trigonal Ga3AsSb2 (P3m1), neutral gallium interstitial, 24-atom supercell, elemental reference states by PET-OMat-S (machine-learned potential) → ΔEf 1.36 eV
ZnCr2O4 (I41/amd), neutral O vacancy, 28-atom cell, from the pure elements by PBE → ΔEf 4.53 eV
trigonal GaBNSb (P3m1), neutral missing gallium atom, 36-atom supercell, elemental reference states by PET-OMat-S (machine-learned potential) → ΔEf -0.18 eV
Li4GeO4 (Cmcm), neutral Ge vacancy, 36-atom cell, from the pure elements by PBEsol → ΔEf 12.55 eV
GeSi5N8 (I-4), neutral Si vacancy (site 1 of 2), 28-atom cell, from the pure elements by LAK (remark: doubtful: it includes the strain energy of another functional's geometry) → ΔEf 10.13 eV
WMoGeSi3 (Amm2), neutral W vacancy, 36-atom cell, from the pure elements by LDA (remark: doubtful: it includes the strain energy of another functional's geometry) → ΔEf 3.17 eV
orthorhombic FeMgF4 (Cmmm), neutral missing iron atom, 24-atom supercell, elemental reference states by PBEsol (remark: doubtful) → ΔEf 0.28 eV
monoclinic Ge2SeTe (Cm), neutral tellurium-on-selenium antisite (site 2 of 3), 36-atom supercell, elemental reference states by r2SCAN → ΔEf 0.31 eV
Bi3Te2Se (P3m1), neutral Bi vacancy (site 2 of 6), 36-atom cell, from the pure elements by PBE+D3(BJ) (remark: doubtful) → ΔEf 1.92 eV
trigonal TaSiC2 (P3m1), neutral silicon-on-carbon antisite (site 5 of 6), 36-atom supercell, elemental reference states by PBEsol → ΔEf 1.99 eV
Rh2O3(III)-type indium oxide, neutral oxygen interstitial, oxygen-rich, 40 atoms/cell by MACE-MPA-0 (machine-learned potential) → ΔEf 1.53 eV
rhombohedral ZnHgTe2 (R3m), neutral tellurium-on-zinc antisite, 28-atom supercell, elemental reference states by PBEsol → ΔEf 2.18 eV
tetragonal Ni3CoSi8 (P4/mmm), neutral missing cobalt atom, 48-atom supercell, elemental reference states by r2SCAN → ΔEf 3.48 eV
rhombohedral PbMgSeTe (R3m), neutral lithium in an interstitial position, 28-atom supercell, elemental reference states by PET-OMAD-S (machine-learned potential) → ΔEf -0.55 eV
HfIr3 (Pm-3m), neutral Ir vacancy, 32-atom cell, Hf-rich by PBEsol → ΔEf 2.07 eV
Ge2Si (P3m1), neutral Ge vacancy (site 7 of 8), 36-atom cell, Si-rich by PET-OMat-S (machine-learned potential) → ΔEf 3.34 eV
orthorhombic TaTiSi4 (Amm2), neutral missing silicon atom (site 3 of 4), 30-atom supercell, elemental reference states by PBEsol → ΔEf 0.41 eV
trigonal Zn4SSe2Te (P3m1), neutral selenium interstitial, 32-atom supercell, elemental reference states by PBE → ΔEf 1.93 eV
cubic Co2Zr (Fd-3m), neutral cobalt-on-zirconium antisite, cobalt-rich, 24 atoms/cell by PBEsol → ΔEf 0.21 eV
monoclinic gallium(III) selenide, neutral missing selenium atom (site 3 of 3), selenium-rich, 30 atoms/cell by LDA (remark: doubtful: it includes the strain energy of another functional's geometry) → ΔEf 2.78 eV
monoclinic HfZrO4 (HZO) (C2/m), neutral missing oxygen atom (next to 3 Zr), 36-atom supercell, elemental reference states by PBEsol → ΔEf 6.51 eV
ferroelectric sodium nitrite, neutral missing nitrogen atom, 32-atom supercell, elemental reference states by r2SCAN → ΔEf 1.45 eV
In3NPAs (P3m1), neutral P-on-N antisite, 24-atom cell, from the pure elements by r2SCAN → ΔEf -1.55 eV
monoclinic Li8P2BrCl (P2/m), neutral missing phosphorus atom (site 2 of 2), 24-atom supercell, elemental reference states by PBEsol → ΔEf 3.43 eV
orthorhombic PtZrSi2 (Pmc2_1), neutral missing zirconium atom, 32-atom supercell, elemental reference states by PBE (remark: doubtful: it includes the strain energy of another functional's geometry) → ΔEf 1.99 eV
Y2ScAlN4 (R-3m), neutral Al-on-Sc antisite, 32-atom cell, from the pure elements by optB88-vdW (remark: doubtful: it includes the strain energy of another functional's geometry) → ΔEf 2.25 eV
orthorhombic Ti2PbBaO6 (Imm2), neutral missing titanium atom, 30-atom supercell, elemental reference states by MACE-MPA-0 (machine-learned potential) → ΔEf 12.24 eV
Zr2PtNiSn2 (R3m), neutral Sn vacancy (10-fold site), 24-atom cell, from the pure elements by PBE (remark: doubtful: it includes the strain energy of another functional's geometry) → ΔEf 4.55 eV
monoclinic Ge5Si3C4 (Pm), neutral silicon-on-carbon antisite (site 3 of 4), 24-atom supercell, elemental reference states by PBE → ΔEf 0.75 eV
monoclinic Ti3ZrO8 (Pm), neutral missing oxygen atom (site 8 of 8), 24-atom supercell, elemental reference states by LDA (remark: doubtful: it includes the strain energy of another functional's geometry) → ΔEf 5.71 eV
CaGa2 (P63/mmc), neutral Ga vacancy, 24-atom cell, Ga-rich by PBE+D3(BJ) (remark: doubtful: it includes the strain energy of another functional's geometry) → ΔEf 1.89 eV
orthorhombic AlAs (aluminum arsenide) (Imm2), neutral aluminum interstitial, in-plane strain: -1.6% biaxial, plane: (110), cell size: 32 atoms, μ_Al at the Al-rich limit by PBE (remark: doubtful: it includes the strain energy of another functional's geometry) → ΔEf 3.90 eV